Be<sub>3</sub>Se<sub>4</sub>Zn (space group P-43m), germanium on the selenium site / r2SCAN, against HSE06's band edges / defect's donor level, below the conduction-band bottom 2.61 eV
ordered AgInSe<sub>1.5</sub>S<sub>0.5</sub> (space group C2), germanium on the selenium site / r2SCAN+rVV10, against HSE06's band edges / defect's donor level, below the conduction-band bottom 1.03 eV / defect's acceptor level, above the valence-band top 0.98 eV / defect's deepest level, from the nearer band edge 0.19 eV
Ba<sub>3</sub>Mo<sub>2</sub>O<sub>9</sub> (space group R-3c), iron at an interstitial site / r2SCAN, against HSE06's band edges / defect's donor level, below the conduction-band bottom 0.98 eV / defect's acceptor level, above the valence-band top 3.23 eV / defect's deepest level, from the nearer band edge 1.68 eV
Bi<sub>2</sub>MoO<sub>6</sub> (space group Aea2), lead on the bismuth site / r2SCAN, against HSE06's band edges / defect's donor level, below the conduction-band bottom 2.12 eV / defect's deepest level, from the nearer band edge 1.09 eV / defect's acceptor level, above the valence-band top 1.09 eV / defect's classical barrier to capture 0.53 eV / peak energy of the acceptor's emission 1.38 eV
Cd2SnSiP4 (space group I-4), B on P's site / r2SCAN, against HSE06's band edges / defect's donor level, below the conduction-band bottom 1.49 eV / defect's acceptor level, above the valence-band top 0.49 eV / defect's deepest level, from the nearer band edge 0.71 eV
Ag<sub>2</sub>GeHgSTe<sub>3</sub> (space group Cm), carbon at an interstitial site / r2SCAN+rVV10, against HSE06's band edges / defect's donor level, below the conduction-band bottom 0.56 eV / defect's deepest level, from the nearer band edge 0.20 eV
GaAl7O12 (space group R-3), Co on Ga's site / r2SCAN, against HSE06's band edges / defect's donor level, below the conduction-band bottom 5.81 eV / defect's acceptor level, above the valence-band top 3.84 eV / defect's deepest level, from the nearer band edge 3.56 eV
tungsten trioxide (WO<sub>3</sub>) (space group Pbcm), zirconium on the tungsten site / r2SCAN, against HSE06's band edges / defect's donor level, below the conduction-band bottom 1.68 eV / defect's acceptor level, above the valence-band top 1.22 eV / defect's deepest level, from the nearer band edge 1.22 eV / peak of the defect's emission 0.91 eV / defect's classical barrier to capture 0.18 eV
Ag2HgSnTeS3 (space group Cm), interstitial F / r2SCAN+rVV10, against HSE06's band edges / defect's donor level, below the conduction-band bottom 0.55 eV / defect's acceptor level, above the valence-band top 0.11 eV / defect's deepest level, from the nearer band edge 0.11 eV
magnesium germanium phosphide (MgGeP<sub>2</sub>) (space group I-42d), rhodium on the germanium site / r2SCAN, against HSE06's band edges / defect's donor level, below the conduction-band bottom 1.29 eV / defect's acceptor level, above the valence-band top 1.31 eV / defect's deepest level, from the nearer band edge 0.82 eV / peak of the defect's emission 1.06 eV / defect's classical barrier to capture 1.23 eV
HfO<sub>5</sub>Y<sub>2</sub> (space group Cmcm), iron at an interstitial site / r2SCAN, against HSE06's band edges / defect's donor level, below the conduction-band bottom 0.87 eV / defect's acceptor level, above the valence-band top 5.02 eV / defect's deepest level, from the nearer band edge 2.47 eV
realgar (tetraarsenic tetrasulfide) (space group P2<sub>1</sub>/c), molybdenum on the arsenic site / r2SCAN+rVV10, against HSE06's band edges / defect's donor level, below the conduction-band bottom 1.44 eV / defect's acceptor level, above the valence-band top 1.60 eV / defect's deepest level, from the nearer band edge 0.82 eV
SnV4O12 (space group C2), Ge on V's site / r2SCAN, against HSE06's band edges / defect's donor level, below the conduction-band bottom 2.45 eV / defect's acceptor level, above the valence-band top 1.79 eV / defect's deepest level, from the nearer band edge 1.79 eV / peak of the defect's emission 1.55 eV / defect's classical barrier to capture 0.46 eV
Te3SeO8 (space group P-1), Fe on Se's site / r2SCAN+rVV10, against HSE06's band edges / defect's donor level, below the conduction-band bottom 2.77 eV / defect's acceptor level, above the valence-band top 1.22 eV / defect's deepest level, from the nearer band edge 1.22 eV
Al<sub>4</sub>O<sub>7</sub>Sn (space group Pmn2<sub>1</sub>), zinc at an interstitial site / r2SCAN, against HSE06's band edges / defect's donor level, below the conduction-band bottom 1.49 eV / defect's deepest level, from the nearer band edge 2.22 eV
stannite CdCu<sub>2</sub>SnTe<sub>4</sub>, magnesium at an interstitial site / r2SCAN+rVV10, against HSE06's band edges / defect's donor level, below the conduction-band bottom 0.08 eV / defect's deepest level, from the nearer band edge 0.23 eV
Lu2Hf2O7 (space group C2/m), interstitial Al / r2SCAN, against HSE06's band edges / defect's donor level, below the conduction-band bottom 0.74 eV / defect's acceptor level, above the valence-band top 5.03 eV / defect's deepest level, from the nearer band edge 1.72 eV
wolframite indium tantalate, lithium at an interstitial site / r2SCAN, against HSE06's band edges / defect's donor level, below the conduction-band bottom 0.39 eV / defect's deepest level, from the nearer band edge 0.39 eV
orthorhombic zinc tantalate, fluorine at an interstitial site / r2SCAN, against HSE06's band edges / defect's donor level, below the conduction-band bottom 2.67 eV / defect's deepest level, from the nearer band edge 1.98 eV / defect's acceptor level, above the valence-band top 1.98 eV
AsMgPSi (space group I2<sub>1</sub>2<sub>1</sub>2<sub>1</sub>), copper at an interstitial site / a hydrogen-like model (on r2SCAN's band mass) (remark: a hydrogen-like estimate) / defect's donor level, below the conduction-band bottom 0.04 eV / defect's deepest level, from the nearer band edge 0.04 eV
SrTa2O6 (space group Pnma), interstitial H / r2SCAN, against HSE06's band edges / defect's donor level, below the conduction-band bottom 0.50 eV / defect's acceptor level, above the valence-band top 4.32 eV / defect's deepest level, from the nearer band edge 0.50 eV / formation energy of interstitial H⁺ at the valence-band top, from H2 gas -2.76 eV
ordered In<sub>0.5</sub>GaAl<sub>0.5</sub>O<sub>3</sub> (space group C2/c), oxygen self-interstitial / r2SCAN, against HSE06's band edges / defect's donor level, below the conduction-band bottom 3.08 eV / defect's acceptor level, above the valence-band top 2.85 eV / defect's deepest level, from the nearer band edge 0.99 eV
GeIn<sub>4</sub>S<sub>4</sub> (space group Pa-3), hydrogen at an interstitial site / a hydrogen-like model (on r2SCAN's band mass) (remark: a hydrogen-like estimate) / defect's donor level, below the conduction-band bottom 0.02 eV / defect's deepest level, from the nearer band edge 0.02 eV
ordered CdSiAs<sub>1.5</sub>P<sub>0.5</sub> (space group C2), carbon at an interstitial site / r2SCAN, against HSE06's band edges / defect's donor level, below the conduction-band bottom 1.04 eV / defect's acceptor level, above the valence-band top 1.21 eV / defect's deepest level, from the nearer band edge 0.68 eV
beta-aluminum fluoride, silicon at an interstitial site / r2SCAN, against HSE06's band edges / defect's donor level, below the conduction-band bottom 3.81 eV / defect's acceptor level, above the valence-band top 8.71 eV / defect's deepest level, from the nearer band edge 4.89 eV
chalcopyrite cadmium germanium arsenide, sodium at an interstitial site / a hydrogen-like model (on r2SCAN's band mass) (remark: a hydrogen-like estimate) / defect's donor level, below the conduction-band bottom 0.00 eV / defect's deepest level, from the nearer band edge 0.00 eV
In<sub>6</sub>MoO<sub>12</sub> (space group R-3), lithium on the indium site / r2SCAN, against HSE06's band edges / defect's donor level, below the conduction-band bottom 2.08 eV / defect's acceptor level, above the valence-band top 1.59 eV / defect's deepest level, from the nearer band edge 1.59 eV
epsilon-vanadyl phosphate (space group Cc), germanium on the vanadium site / r2SCAN, against HSE06's band edges / defect's donor level, below the conduction-band bottom 2.46 eV / defect's acceptor level, above the valence-band top 2.04 eV / defect's deepest level, from the nearer band edge 1.26 eV
ordered InSb<sub>0.25</sub>As<sub>0.75</sub> (space group P-43m), silver at an interstitial site / a hydrogen-like model (on r2SCAN+rVV10's band mass) (remark: a hydrogen-like estimate) / defect's donor level, below the conduction-band bottom 0.00 eV / defect's deepest level, from the nearer band edge 0.00 eV
ordered Sn<sub>0.75</sub>Ge<sub>0.25</sub>O<sub>2</sub> (space group Immm), cadmium at an interstitial site / a hydrogen-like model (on r2SCAN's band mass) (remark: a hydrogen-like estimate) / defect's donor level, below the conduction-band bottom 0.02 eV / defect's deepest level, from the nearer band edge 0.08 eV
ordered Ga<sub>0.75</sub>Al<sub>0.25</sub>P (space group I-42m), nickel at an interstitial site / r2SCAN, against HSE06's band edges / defect's donor level, below the conduction-band bottom 1.76 eV / defect's deepest level, from the nearer band edge 0.52 eV
scandium oxide (Sc<sub>2</sub>O<sub>3</sub>) (space group R-3c), nickel at an interstitial site / r2SCAN, against HSE06's band edges / defect's donor level, below the conduction-band bottom 1.82 eV / defect's deepest level, from the nearer band edge 2.19 eV